Calculated properties

According to r²SCAN, MgZn<sub>2</sub>N<sub>2</sub> in P-3m1, no. 164 (-1% biaxial strain in the (0001) plane) has a unit-cell edge length a of 3.278 angstrom, a c lattice constant of 5.782 angstrom, a ρ of 5.650 g/cc, an average nearest-neighbor distance of 2.070 angstrom, a shortest bond length from Zn to its first coordination sphere of 2.009 angstrom and a longest center-to-vertex distance in the Zn coordination polyhedron of 2.009 angstrom. According to r²SCAN, V5Ni in P2/m (+1% biaxial strain in the (001) plane) has a unit-cell edge length a of 3.026 angstrom, a b-axis length of 4.222 angstrom, a c lattice constant of 6.201 angstrom, a ρ of 6.772 g/cc, an average nearest-neighbor distance of 2.497 angstrom and a shortest bond length from Ni to its first coordination sphere of 2.497 angstrom. According to r²SCAN, CaZnGa2 in R-3m has a unit-cell edge length a of 4.209 angstrom, a c lattice constant of 16.35 angstrom, a ρ of 4.864 g/cc and an average nearest-neighbor distance of 2.693 angstrom. According to r²SCAN, Ba<sub>2</sub>InO<sub>3</sub>F in P4/nmm, no. 129 has a unit-cell edge length a of 4.178 angstrom, a c lattice constant of 13.92 angstrom, a ρ of 6.238 g/cc, an average nearest-neighbor distance of 2.340 angstrom, a shortest bond length from F to its first coordination sphere of 2.675 angstrom and a longest center-to-vertex distance in the F coordination polyhedron of 3.123 angstrom.